Simulation summary

Formula & Space group & Theory & Result & lab value \\
\hline
BaSrFe2O5 & I222 & r²SCAN+rVV10 & volumetric mass density 5.46 g/cm3; E_coh 5.48 eV/atom & - \\
Sr2CrRuO6 & Cmc21 & r2SCAN & volumetric mass density 5.72 g/cm3; E_hull (compound itself excluded from the hull) 26 meV/atom; E_coh 5.44 eV/atom & - \\
cubic BeNiSi & F-43m, No. 216 & PBE & volumetric mass density 4.41 g/cm3; E_hull (compound itself excluded from the hull) 114 meV/atom; E_coh 4.61 eV/atom; D(EF) 0.41 per eV per atom & - \\
monoclinic NiSc3Si3 & C2/m, No. 12 & PBE & volumetric mass density 3.92 g/cm3; E_hull (compound itself excluded from the hull) -3 meV/atom; E_coh 5.27 eV/atom; D(EF) 0.50 per eV per atom & - \\
orthorhombic VBaO2N & Cmc21, No. 36 & PBE & volumetric mass density 4.50 g/cm3; E_hull (compound itself excluded from the hull) 19 meV/atom; E_coh 5.96 eV/atom & - \\
tetragonal TlY & P4/mmm, No. 123 & r2SCAN & volumetric mass density 9.06 g/cm3; E_hull (compound itself excluded from the hull) 26 meV/atom; E_coh 3.57 eV/atom; D(EF) 0.52 per eV per atom & - \\
tetragonal Ni4P & P-421c, No. 114 & PBE & volumetric mass density 7.87 g/cm3; E_hull (compound itself excluded from the hull) 58 meV/atom; E_coh 4.80 eV/atom; D(EF) 0.95 per eV per atom & Ni4P (amorphous): density = 8 g/cm³ \\
monoclinic Au2KH7 & C2, No. 5 & r2SCAN & volumetric mass density 4.52 g/cm3; E_hull (compound itself excluded from the hull) 188 meV/atom; E_coh 2.34 eV/atom & - \\